Calculated properties

* natroaphthitalite (K0.5Na1.5SO4): r²SCAN+rVV10 theoretical band gap 6.0 eV
* ordered LiCd0.5Zn0.5Sb (P-4m2, No. 115): r²SCAN+rVV10 volume 22 Å³/atom
* double perovskite LiO6ReSr2 (I4/m, No. 87): DFT-r2SCAN electronic permittivity 4.35, lowest optical vibration at Γ 48 cm⁻¹, highest vibration at Γ, with the longitudinal shift 836 cm⁻¹
* HNaSe (Pmn2_1, No. 31): DFT-HSE06 theoretical least direct gap 3.48 eV